Q: What does r²SCAN+rVV10 give for an isolated slab with 3 metal-atom layers built from bulk P21/c ZrO2 in the (101) orientation (bare) (remark: not checked against measurements; it may have no barrier to the lower form; only metastable)?
A: The mean cation Bader charge in cation layer 1 (counted from the surface, mean of both faces) is 2.53 e and the mean cation Bader charge in cation layer 2 (counted from the surface, mean of both faces) is 2.63 e.

Q: What does r²SCAN+rVV10 give for a free-standing (011) film of 7 cation layers cut from antipolar orthorhombic (Pbca) Hf0.5Zr0.5O2 (indexed on a 10.0 × 5.2 × 5.1 Å cell, Hf and Zr in alternate planes, bare) (remark: not checked against measurements)?
A: The mean cation Bader charge in cation layer 1 (counted from the face with the higher vacuum level) is 2.58 e, the mean cation Bader charge in cation layer 2 (counted from the face with the higher vacuum level) is 2.64 e, the mean cation Bader charge in cation layer 3 (counted from the face with the higher vacuum level) is 2.67 e, the mean cation Bader charge in cation layer 4 (counted from the face with the higher vacuum level) is 2.67 e, the mean cation Bader charge in cation layer 5 (counted from the face with the higher vacuum level) is 2.67 e and the mean cation Bader charge in cation layer 6 (counted from the face with the higher vacuum level) is 2.65 e.

Q: What does r²SCAN+rVV10 give for a slab model of the orthorhombic Pca21 HfO2 (001) surface (free-standing, 3 cation layers) (polar axis c, with 1 × (F⁻ added on the positive face and O replaced by F on the negative face) per 26 Å² cell) (remark: not checked against measurements)?
A: The mean cation Bader charge in cation layer 1 (counted from the polarization's positive face) is 2.63 e, the mean cation Bader charge in cation layer 2 (counted from the polarization's positive face) is 2.66 e and the mean cation Bader charge in cation layer 3 (counted from the polarization's positive face) is 2.64 e.

Q: What does r²SCAN+rVV10 give for a free-standing (0001) film of 8 cation layers cut from layered hexagonal (P63/mmc) ZnO (indexed on a 3.4 × 3.4 × 4.4 Å cell, bare) (remark: not checked against measurements)?
A: The mean cation Bader charge in cation layer 1 (counted from the surface, mean of both faces) is 1.27 e, the mean cation Bader charge in cation layer 2 (counted from the surface, mean of both faces) is 1.29 e, the mean cation Bader charge in cation layer 3 (counted from the surface, mean of both faces) is 1.29 e and the mean cation Bader charge in cation layer 4 (counted from the surface, mean of both faces) is 1.29 e.

Task: estimate the r²SCAN+rVV10 result for a free-standing (110) film of 16 cation layers cut from rock salt (Fm-3m) AlN (bare) (remark: not checked against measurements).
Answer: mean cation Bader charge in cation layer 1 (counted from the surface, mean of both faces) 2.29 e, mean cation Bader charge in cation layer 2 (counted from the surface, mean of both faces) 2.46 e, mean cation Bader charge in cation layer 3 (counted from the surface, mean of both faces) 2.47 e, mean cation Bader charge in cation layer 4 (counted from the surface, mean of both faces) 2.47 e, mean cation Bader charge in cation layer 5 (counted from the surface, mean of both faces) 2.47 e and mean cation Bader charge in cation layer 6 (counted from the surface, mean of both faces) 2.47 e

Task: estimate the r²SCAN+rVV10 result for a freestanding Ga2O3 membrane with (100) faces and 6 cation layers, taken from the β polymorph (C2/m) (indexed on a 12.2 × 3.0 × 5.8 Å cell, 2×1 cell, with 2 × (O replaced by NH) on each face per 35 Å² cell) (remark: not checked against measurements).
Answer: mean cation Bader charge in cation layer 1 (counted from the surface, mean of both faces) 1.83 e, mean cation Bader charge in cation layer 2 (counted from the surface, mean of both faces) 1.96 e and mean cation Bader charge in cation layer 3 (counted from the surface, mean of both faces) 1.96 e

Q: What does r²SCAN+rVV10 give for a freestanding (001)-oriented brookite (Pbca) TiO2 film 6 cation layers thick (indexed on a 9.2 × 5.4 × 5.1 Å cell, with 2 NH3 taken up on each face per 50 Å² cell) (remark: not checked against measurements)?
A: The mean cation Bader charge in cation layer 1 (counted from the surface, mean of both faces) is 2.29 e, the mean cation Bader charge in cation layer 2 (counted from the surface, mean of both faces) is 2.34 e and the mean cation Bader charge in cation layer 3 (counted from the surface, mean of both faces) is 2.35 e.

Task: estimate the r²SCAN+rVV10 result for an unsupported MgO(110) film (NaCl structure, Fm-3m, 3 cation layers) (bare) (remark: not checked against measurements).
Answer: mean cation Bader charge in cation layer 1 (counted from the surface, mean of both faces) 1.65 e and mean cation Bader charge in cation layer 2 (counted from the surface, mean of both faces) 1.66 e

Task: estimate the r²SCAN+rVV10 result for an unsupported GaN(100) film (NaCl structure, Fm-3m, 12 cation layers) (bare) (remark: not checked against measurements).
Answer: mean cation Bader charge in cation layer 1 (counted from the surface, mean of both faces) 1.67 e, mean cation Bader charge in cation layer 2 (counted from the surface, mean of both faces) 1.71 e, mean cation Bader charge in cation layer 3 (counted from the surface, mean of both faces) 1.74 e, mean cation Bader charge in cation layer 4 (counted from the surface, mean of both faces) 1.73 e, mean cation Bader charge in cation layer 5 (counted from the surface, mean of both faces) 1.74 e and mean cation Bader charge in cation layer 6 (counted from the surface, mean of both faces) 1.74 e

Task: estimate the r²SCAN+rVV10 result for a free-standing (01-12) film of 8 cation layers cut from α (corundum, R-3c) Al2O3 (indexed on a 4.8 × 4.8 × 13.0 Å cell, at -2% biaxial strain, bare) (remark: not checked against measurements).
Answer: mean cation Bader charge in cation layer 1 (counted from the surface, mean of both faces) 2.50 e, mean cation Bader charge in cation layer 2 (counted from the surface, mean of both faces) 2.51 e, mean cation Bader charge in cation layer 3 (counted from the surface, mean of both faces) 2.52 e and mean cation Bader charge in cation layer 4 (counted from the surface, mean of both faces) 2.52 e